Task: estimate the ωB97X-D3(BJ) result for the product complex of the gas-phase ligand exchange BHBr2 + BH3 → BH2Br + BH2Br (singlet state).
Answer: B–Br separation for the bond created by the reaction 1.93 Å and MBO(B–Br) for the bond formed during the reaction 1.23